DFT results

According to RPBE, diffusion of Ag along the Cu(111)–Ru(0001) coincidence boundary (matched at 13:12 surface cells, rotated by 16.1°, Ru strained by -2.7% and -2.7%) (remark: the same calculation in r2SCAN missed its lab check; an idealized interface) has a ΔE for moving the solute from its most stable bulk Cu site to the segregation site (negative = downhill) of -0.09 eV. According to r²SCAN+rVV10, a shorted metal-insulator-metal capacitor with IrAl(110) electrodes and a wurtzite ZnO(0001) dielectric (8 cation planes thick, CsCl-type IrAl strained to fit the film, abrupt single-domain model) (remark: the same calculation in HSE06 missed its lab check; the electrode is strained by up to 6.5%; an electrode reconstructed; a band edge is near the Fermi level in r2SCAN+rVV10, so carriers may spill into the film) has an electron Schottky barrier height with polarization pointing away from the interface of -0.55 eV, an electron SBH at the interface on the head side of the polarization vector of -0.16 eV, a hole Schottky barrier height with polarization pointing away from the interface of 1.74 eV and a hole Schottky barrier height with polarization pointing toward the interface of 1.35 eV. According to hybrid DFT (HSE06), As substituting for Ga near the interface between Al2O3 and As-terminated GaAs(001) (5.2 Å into the GaAs from interface 2, the lower As-terminated (001) face of GaAs against Al2O3, at a site bonded to 4 As) (remark: one site in one model; this method missed its lab check) has an E_T,vert(+1→0) − E_V(GaAs) of 0.78 eV, a structural relaxation energy after vertical charging, q = +1 to q = 0 of 0.15 eV, an E_T,vert(0→+1) − E_V(GaAs) of 0.48 eV, a structural relaxation energy after vertical charging, q = 0 to q = +1 of 0.15 eV and a ΔQ = (Σ m_i ΔR_i²)^½ between charge states +1 and 0 of 2.5 amu^½ Å. According to hybrid DFT (HSE06), a C vacancy near the interface of SiO2 on 4H-SiC(11-20) (0.8 Å into the 4H-SiC from interface 2, at a site bonded to 1 O + 3 Si) (remark: one site in one model; shallow levels aren't counted; the defect moves or rebonds away from this site; includes a wider rearrangement of the stack) has a stable charge state at the CBM of 4H-SiC of 0.00 e. According to r²SCAN+rVV10 on rescaled rev-vdW-DF2 geometries, H out-diffusion at the N-terminated ε-TaN(10-11) surface (the most weakly bound atom of an adsorbed layer of 9.5 H atoms/nm² (8 per cell), with the others left on the surface, from its most stable site 2.15 to 4.3 Å deep to that up to 2.15 Å deep) (remark: not checked against measurements) has a ZPE-uncorrected overall barrier of 2.24 eV. At the RPBE level, a lone Mn adatom on 1.5% biaxially compressed Ag(111) (remark: the same calculation in r2SCAN+rVV10 missed its lab check on metal adatoms) shows a ΔE_ads from the free atom (negative = exothermic) of -1.347 eV. According to HSE06 on r²SCAN geometries, a Ga atom (neighbours O at 1.88, 1.92, 1.92 and 1.96 Å; H at 1.69 Å; nearest metal Zn at 2.80 Å; 1.69 Å from the defect) at interstitial H (charge -1; as H on metal; nearest metals Ga at 1.7 Å, Ga at 1.8 Å, Zn at 2.7 Å, Zn at 3.0 Å and Ga at 3.1 Å) in non-crystalline Ga-Zn oxide of metal composition Ga:Zn = 2:1 (remark: such values missed their lab check; a learned potential made the glass; usually not the lowest form at this charge) has a ⁷¹Ga quadrupolar coupling constant C_Q of 12.1 MHz and an asymmetry parameter η of the electric field gradient tensor of 0.79. According to HSE06 on r²SCAN geometries, 3.0×10²¹ cm⁻³ S-doped SiC (polytype 4H, P63mc, Si-site dopant fraction 6.25%) (periodic array of neutral dopants, site beside 4 C (quasi-cubic), at the undoped r2SCAN lattice, site symmetry m, no spin-orbit coupling) (remark: not checked against measurements) has an E_v(doped) − E_v(undoped) for the lowest sublevel of the split edge of -0.076 eV, a share of the valence-band-edge spectral weight in the lowest split level of 44 %, a shift of the second-lowest VBM sublevel (doped − undoped) of 0.151 eV and a second-lowest-sublevel spectral weight of the split valence band edge E_v of 37 %.